Calculated properties

Q: What does DFT-r2SCAN give for an O atom (bonded to 2 In and 1 Zn; 2.24 Å from the defect) at interstitial H (charge -1; as a hydroxyl; nearest metals In at 2.5 Å, In at 2.7 Å, Zn at 2.7 Å, In at 2.7 Å and In at 2.9 Å) in a-InGaZnO4 at a low density of 5.53 g/cm³ (remark: such values missed their lab check; a learned potential made the glass; metals trap two of the electrons, and in HSE06 such forms are almost never as stable as charge +1; includes a lasting rearrangement of the glass)?
A: The ¹⁷O C_Q is 4.75 MHz and the EFG asymmetry parameter η is 0.10.